Calculated properties

With PBE+D3(BJ), we obtain for a freestanding sheet of monoclinic HfPtS4 (P2/m, no. 10) (3 layers) (remark: doubtful: the cells may differ in a second way, such as a distortion that only some of them made, so their differences needn't come from the stated change) a mean nearest-neighbour distance of 2.436 Å, a separation of the outermost nuclei along the surface normal of 14.27 Å and a mean layer spacing of 5.605 Å.
With r²SCAN+D3(BJ), we obtain for a sheet of Sb4SSe3Te2 (Cm) (2 layers) a mean nearest-neighbour distance of 2.838 Å, a separation of the outermost nuclei along the surface normal of 16.86 Å and a mean layer spacing of 9.866 Å.
Calculations on a sheet of In2SbI (P63mc) (3 layers) with r²SCAN+D3(BJ) yield a mean nearest-neighbour distance of 2.921 Å, a separation of the outermost nuclei along the surface normal of 23.43 Å and a mean layer spacing of 8.944 Å.
Calculations on the tetragonal ordered Ge0.5Si0.5O2 (100) surface (P-421m, no. 113) (6.5 Å film) with DFT (PBEsol) yield a mean nearest-neighbour distance of 1.764 Å, a vertical distance between the film's topmost and bottommost nuclei of 6.212 Å and a minimum distance between any two atoms of 1.703 Å.
Calculations on the (001) surface of Ga2PAs (C2/m) (13.6 Å film) with DFT (PBE) yield a mean nearest-neighbour distance of 2.386 Å, a vertical distance between the film's topmost and bottommost nuclei of 13.40 Å and a minimum distance between any two atoms of 2.202 Å.
With DFT (PBEsol), we obtain for a freestanding sheet of HgSbSe2S a mean nearest-neighbour distance of 2.468 Å, a separation of the outermost nuclei along the surface normal of 5.282 Å, an a-axis length of 6.502 Å, a lattice constant b of 6.593 Å, a mean nearest-neighbour distance of S of 2.382 Å and a mean nearest-neighbour distance of Se of 2.511 Å.
Calculations on the antifluorite Li2Se (111) surface (Fm-3m, no. 225) (10.3 Å film) with DFT (PBEsol) yield a mean nearest-neighbour distance of 2.545 Å, a vertical distance between the film's topmost and bottommost nuclei of 8.252 Å and a minimum distance between any two atoms of 2.517 Å.
With DFT (PBEsol), we obtain for the monoclinic Ni2Cu3 (001) surface (C2/m, no. 12) (15.9 Å film) a mean nearest-neighbour distance of 2.433 Å, a vertical distance between the film's topmost and bottommost nuclei of 14.66 Å and a minimum distance between any two atoms of 2.391 Å.
With DFT (PBE), we obtain for the trigonal PtNiSi (11-20) surface (P3m1, no. 156) (5.8 Å film) a mean nearest-neighbour distance of 2.316 Å, a vertical distance between the film's topmost and bottommost nuclei of 3.964 Å and a minimum distance between any two atoms of 2.253 Å.
With DFT (PBE), we obtain for the α-NbPd3 (100) surface (5.9 Å film) a mean nearest-neighbour distance of 2.712 Å, a vertical distance between the film's topmost and bottommost nuclei of 3.969 Å and a minimum distance between any two atoms of 2.674 Å.
With DFT (PBEsol), we obtain for the B3 TiC (110) surface (11.6 Å film) a mean nearest-neighbour distance of 1.994 Å, a vertical distance between the film's topmost and bottommost nuclei of 9.830 Å and a minimum distance between any two atoms of 1.961 Å.
Calculations on a (100)-oriented slab of NbAl3 (about 8 Å thick, with W for the outermost Al) with DFT (PBEsol) yield a mean nearest-neighbour distance of 2.691 Å, a separation of the outermost nuclei along the surface normal of 6.093 Å and a separation between a replacement atom and the closest atom in the rest of the thin film of 2.709 Å.
With DFT (PBEsol), we obtain for the (001) surface of EuTe (Fm-3m) (9.6 Å film) a mean nearest-neighbour distance of 3.145 Å, a vertical distance between the film's topmost and bottommost nuclei of 6.538 Å and a minimum distance between any two atoms of 3.101 Å.
Calculations on a freestanding sheet of 3R-GaSe (2 layers) with PBE+D3(BJ) yield a mean nearest-neighbour distance of 2.461 Å, a separation of the outermost nuclei along the surface normal of 12.75 Å and a mean layer spacing of 7.941 Å.
Calculations on the hexagonal La2O2S (11-20) surface (P-3m1, no. 164) (6.0 Å film) with DFT (PBEsol) yield a mean nearest-neighbour distance of 2.421 Å, a vertical distance between the film's topmost and bottommost nuclei of 4.127 Å and a minimum distance between any two atoms of 2.257 Å.
Calculations on the trigonal GaAl2PAs2 (11-20) surface (P3m1, no. 156) (4.0 Å film) with DFT (PBEsol) yield a mean nearest-neighbour distance of 2.351 Å, a vertical distance between the film's topmost and bottommost nuclei of 2.565 Å and a minimum distance between any two atoms of 2.294 Å.
Calculations on the hexagonal Na2MgSn (10-10) surface (P63/mmc, no. 194) (8.7 Å film) with DFT (PBEsol) yield a mean nearest-neighbour distance of 2.967 Å, a vertical distance between the film's topmost and bottommost nuclei of 7.442 Å and a minimum distance between any two atoms of 2.781 Å.
With DFT (PBEsol), we obtain for the hexagonal CaAgP (10-10) surface (P-62m, no. 189) (12.0 Å film) a mean nearest-neighbour distance of 2.673 Å, a vertical distance between the film's topmost and bottommost nuclei of 10.90 Å and a minimum distance between any two atoms of 2.545 Å.
With DFT (LDA), we obtain for a (001)-oriented slab of Ba2IrO4 (about 13 Å thick (on the ordered crystal's own axes), with Sr for the outermost Ba) a mean nearest-neighbour distance of 2.171 Å, a separation of the outermost nuclei along the surface normal of 10.55 Å and a separation between a replacement atom and the closest atom in the rest of the thin film of 2.598 Å.
With DFT (PBEsol), we obtain for the orthorhombic AuAg3 (001) surface (Pmmn, no. 59) (5.0 Å film) a mean nearest-neighbour distance of 2.784 Å, a vertical distance between the film's topmost and bottommost nuclei of 3.402 Å and a minimum distance between any two atoms of 2.774 Å.
With PBE+D3(BJ), we obtain for a freestanding sheet of orthorhombic MoReS4 (Pmma, no. 51) (1 layer) a mean nearest-neighbour distance of 2.391 Å, a separation of the outermost nuclei along the surface normal of 3.303 Å, an a-axis length of 3.102 Å and a lattice constant b of 5.493 Å.
With DFT (LDA), we obtain for the wolframite-type ScTaO4 (001) surface (P2/c, no. 13) (7.6 Å film) a mean nearest-neighbour distance of 1.915 Å, a vertical distance between the film's topmost and bottommost nuclei of 6.697 Å and a minimum distance between any two atoms of 1.835 Å.
With DFT (PBEsol), we obtain for the monoclinic Ta2NbTe6 (010) surface (C2/m, no. 12) (5.4 Å film) a mean nearest-neighbour distance of 2.672 Å, a vertical distance between the film's topmost and bottommost nuclei of 4.241 Å and a minimum distance between any two atoms of 2.558 Å.
With DFT (PBEsol), we obtain for the orthorhombic Hf2NbN3 (001) surface (Immm, no. 71) (19.0 Å film) a mean nearest-neighbour distance of 2.191 Å, a vertical distance between the film's topmost and bottommost nuclei of 17.30 Å and a minimum distance between any two atoms of 2.127 Å.